uncovered, distorted (100) face of TaN in its cubic phase, surface Ta atom (bonded to 5 N, and to C of the adsorbate; 0.5 Å below the adsorbate-free surface's top heavy atom) beside intact adsorbed acetone, surface coverage 0.65 nm⁻²
functional: r2SCAN ΔSCF on r2SCAN+rVV10 geometries
remark: its lab check passed, but had no case like this; the thin slab distorts; the surface is metastable, as it has a lower form; the slab is probably too thin, so it may be 0.4 eV off
ΔE_B(Ta 4f7/2) relative to the substrate line: -0.45 eV
initial-state component of the Ta 4f7/2 binding energy shift with respect to the substrate line: -0.56 eV
final-state relaxation term in BE(Ta 4f7/2) − BE(substrate Ta 4f7/2): 0.11 eV